Computed values

At the r²SCAN level, an O atom (neighbours Ga at 1.83 Å (which has 4 O), Zn at 2.00 Å (4 O), In at 2.08 Å (5 O)) in low-density a-InGaZnO4 model with ρ = 4.75 g·cm⁻³ (quenched, defect-free, sample ID 1) (remark: not checked against measurements; a learned potential made the glass) shows an initial-state ΔBE(O 1s) vs. the O mean in the defect-free film of -0.37 eV.